Within r²SCAN with semicore states, an O atom (bonded to 2 In and 2 Ga at 1.89 to 2.34 Å) in reduced-density amorphous InGaZnO4 (ρ = 4.75 g cm⁻³) (sample 6, generated by quenching, no defect introduced) (remark: such values missed their lab check; a learned potential made the glass) is found to have a ¹⁷O C_Q of 1.74 MHz. Within LAK on r²SCAN geometries, an O atom (bonded to 4 In; 2.81 Å from the defect) at an O vacancy holding one H (charge +1; as H on metal; the missing O was bonded to 4 In; nearest metals In at 2.2 Å, In at 2.2 Å, In at 2.4 Å, In at 2.6 Å and In at 3.6 Å) in non-crystalline In2O3 (remark: such values missed their lab check; a learned potential made the glass; includes a lasting rearrangement of the glass) is found to have a ¹⁷O C_Q of -1.78 MHz. An O atom (bonded to 1 In, 1 Ga and 1 Zn; 3.41 Å from the defect) at an O vacancy (charge +2; the missing O was bonded to 2 In and 2 Zn; nearest metals In at 2.0 Å, Zn at 2.4 Å, In at 2.5 Å, Zn at 3.2 Å and Zn at 3.3 Å) in amorphous oxide with a metal composition of In:Ga:Zn = 1:1:2 was studied in LAK on r²SCAN geometries (remark: such values missed their lab check; a learned potential made the glass; includes a lasting rearrangement of the glass), where its ¹⁷O C_Q equals 5.26 MHz. Within r2SCAN, an O atom (bonded to 2 In and 1 Zn; 3.16 Å from the defect) at an O vacancy (charge 0; the missing O was bonded to 4 Zn; nearest metals Zn at 1.7 Å, Zn at 1.8 Å, Zn at 2.0 Å, Zn at 2.1 Å and Zn at 2.8 Å) in amorphous oxide with a metal composition of In:Ga:Zn = 1:1:4 (remark: such values missed their lab check; a learned potential made the glass) is found to have a ¹⁷O C_Q of 3.43 MHz and a ηQ of 0.35. An O atom (bonded to 4 Zn at 1.93 to 2.13 Å) in amorphous oxide with a metal composition of In:Ga:Zn = 1:3:6 (sample 2, generated by quenching, no defect introduced) was studied in HSE06 on r²SCAN geometries (remark: such values missed their lab check; a learned potential made the glass), where its ¹⁷O C_Q equals 2.71 MHz. An O atom (neighbours Ga at 1.82 Å (which has 4 O), Ga at 1.88 Å (6 O), Ga at 2.07 Å (5 O); 2.54 Å from the defect) at interstitial H (charge -1; as H on metal; nearest metals Ga at 1.8 Å, In at 2.0 Å, In at 2.7 Å, In at 3.0 Å and Ga at 3.0 Å) in amorphous In-Ga-Zn oxide (In:Ga:Zn = 2:2:1) was studied in HSE06 on r²SCAN geometries (remark: such values missed their lab check; a learned potential made the glass; usually not the lowest form at this charge), where its ¹⁷O C_Q equals 5.44 MHz and its ηQ equals 0.29. An O atom (bonded to 1 Ga and 2 Zn; 3.49 Å from the defect) at interstitial H (charge +1; as a hydroxyl; nearest metals Zn at 2.3 Å, Zn at 2.4 Å, Zn at 2.5 Å, Zn at 2.8 Å and Zn at 3.2 Å) in amorphous Ga-Zn oxide (Ga:Zn = 1:1) was studied in LAK on r²SCAN geometries (remark: such values missed their lab check; a learned potential made the glass), where its ¹⁷O C_Q equals -4.17 MHz. An O atom (bonded to 3 In and 1 Ga at 2.09 to 2.27 Å) in amorphous oxide with a metal composition of In:Ga:Zn = 4:1:1 (sample 2, generated by quenching, no defect introduced) was studied in LAK on r²SCAN geometries (remark: such values missed their lab check; a learned potential made the glass), where its ¹⁷O C_Q equals -3.44 MHz. An O atom (neighbours Ga at 1.87 Å (which has 4 O), Ga at 1.89 Å (5 O), Ga at 1.89 Å (4 O); 3.48 Å from the defect) at an O vacancy holding two H (charge 0; as two H on metals; the missing O was bonded to 3 Ga; nearest metals Ga at 1.6 Å, Ga at 1.8 Å, Ga at 2.7 Å, Ga at 2.8 Å and Ga at 3.4 Å) in non-crystalline Ga2O3 was studied in HSE06 on r²SCAN geometries (remark: such values missed their lab check; a learned potential made the glass), where its ¹⁷O C_Q equals 6.67 MHz and its ηQ equals 0.31. An O atom (bonded to 3 Zn; to 4 Zn without the defect; 1.45 Å from the defect) at interstitial H (charge +1; as a hydroxyl; nearest metals Zn at 2.4 Å, In at 2.5 Å, Zn at 2.6 Å, In at 2.7 Å and Zn at 2.7 Å) in amorphous In-Zn mixed oxide with a molar In-to-Zn ratio of 1:1 was studied in LAK on r²SCAN geometries (remark: such values missed their lab check; a learned potential made the glass; includes a lasting rearrangement of the glass; the sign means little, as η is near 1), where its ¹⁷O C_Q equals 2.13 MHz. An O atom (bonded to 1 In and 2 Ga at 1.81 to 2.18 Å) in amorphous oxide with a metal composition of In:Ga:Zn = 1:3:2 (sample 4, generated by quenching, no defect introduced) was studied in HSE06 on r²SCAN geometries (remark: such values missed their lab check; a learned potential made the glass), where its ¹⁷O C_Q equals 5.55 MHz. Within HSE06 on r²SCAN geometries, an O atom (bonded to 1 In, 1 Ga and 1 Zn at 1.80 to 2.12 Å) in amorphous oxide with a metal composition of In:Ga:Zn = 2:1:1 (sample 6, generated by quenching, no defect introduced) (remark: such values missed their lab check; a learned potential made the glass) is found to have a ¹⁷O C_Q of 5.46 MHz. An O atom (bonded to 4 In; 2.84 Å from the defect) at interstitial H (charge -1; as H on metal; nearest metals In at 1.9 Å, In at 2.3 Å, In at 2.7 Å, In at 3.2 Å and Ga at 3.4 Å) in amorphous In-Ga mixed oxide with a molar In-to-Ga ratio of 1:1 was studied in LAK on r²SCAN geometries (remark: such values missed their lab check; a learned potential made the glass; usually not the lowest form at this charge), where its ¹⁷O C_Q equals -1.44 MHz. Within LAK on r²SCAN geometries, an O atom (bonded to 1 In and 2 Ga at 1.87 to 2.11 Å) in amorphous In-Ga-Zn oxide (In:Ga:Zn = 1:2:1) (defect-free, quenched sample 4) (remark: such values missed their lab check; a learned potential made the glass) is found to have a ¹⁷O C_Q of 6.36 MHz. An O atom (neighbours Zn at 1.94 Å (which has 4 O), Zn at 2.00 Å (5 O), Zn at 2.01 Å (5 O), In at 2.13 Å (5 O); 3.88 Å from the defect) at interstitial H (charge -1; as H on metal; nearest metals In at 1.7 Å, In at 2.1 Å, Zn at 2.9 Å, Ga at 3.0 Å and In at 3.1 Å) in amorphous In-Ga-Zn oxide (In:Ga:Zn = 4:2:3) was studied in HSE06 on r²SCAN geometries (remark: such values missed their lab check; a learned potential made the glass; usually not the lowest form at this charge), where its ¹⁷O C_Q equals -1.99 MHz and its ηQ equals 0.80. An O atom (bonded to 3 In at 2.04 to 2.10 Å) in amorphous In-Zn mixed oxide with a molar In-to-Zn ratio of 5:1 (sample 2, generated by quenching, no defect introduced) was studied in LAK on r²SCAN geometries (remark: such values missed their lab check; a learned potential made the glass; the sign means little, as η is near 1), where its ¹⁷O C_Q equals -4.29 MHz.